DFT results

Formula & Space group & Case & Method & Result & measured \\
\hline
Ti6C5F & #12 & neutral carbon vacancy defect (Vac_C) (site 2 of 3), 36-atom supercell & DFT-r2SCAN & N(E) within ~0.4 eV of EF 0.340 states/eV per atom & - \\
BaAg2Ge2 & - & thin (100)-oriented layer, t ≈ 9 Å, outermost Ag atoms replaced with Au & DFT-HSE06 & vacuum work function 3.81 eV & - \\
Ag2Cu3 (10-11) surface & #166 & film 7.0 angstroms in thickness & DFT-r2SCAN & vacuum work function 4.29 eV & - \\
CaAgGe2 & - & thin (010)-oriented layer, thickness: approx. 8 Å, indexing: ordered cell, substitution: Cu for outermost Ag & HISS & calculated band-gap energy 0.00 eV & - \\
Gd2ZrO5 (001) surface & #63 & film 5.4 angstroms in thickness & r²SCAN+SOC & total magnetic moment per atom 1.74 μ_B/atom & - \\
Cr4AgZnTe2Se6 & R3m & - & PET-OMat-S (machine-learned potential) & modulus of rigidity (Hill average) 22.05 GPa; Hill Young's modulus EH 59.13 GPa; maximum phonon frequency at Γ (simulation cell) 266.1 cm⁻¹; ΔH_mix relative to Cr4AgZnTe8 (F-43m) and Cr4AgZnSe8 (F-43m) 14.24 meV atom⁻¹; ν_VRH 0.341; longitudinal acoustic velocity (polycrystalline average) 3.978 km s⁻¹ & - \\
MoNiSi (010) surface & #62 & film 9.0 angstroms in thickness & DFT-PBEsol & N(E) within ~0.2 eV of EF 0.747 states/eV per atom & - \\
C40 TiSi2 (11-20) surface & - & film 8.6 angstroms in thickness & r²SCAN-L & vacuum work function 3.98 eV & TiSi2 (Fddd): work function 4.1 eV \\
hexagonal WSi2 & - & tin-on-silicon substitution (Sn_Si), 16.7% Sn doping & HISS & calculated largest gap near EF 0.261 eV; calculated HOMO-LUMO energy gap ΔEHL 0.261 eV & WSi2 (hexagonal, P6222): band gap 0.4 eV (film, thermal gap from intrinsic region above 800 K, metastable phase, sheet resistivity vs temperature) \\
BaInTeO6 & #149 & - & MS0 & calculated band-gap energy 0.00 eV & - \\
ordered Hf0.25Zr0.75Co & #47 & - & DFT-HSE06 & N(E) within ~0.4 eV of EF 0.878 states/eV per atom & - \\
InSn3Te4 & #123 & lead-on-tin substitution (Pb_Sn) (site 1 of 2), on 1 of 12 sublattice sites & r²SCAN+SOC & N(E) within ~0.4 eV of EF 0.250 states/eV per atom & - \\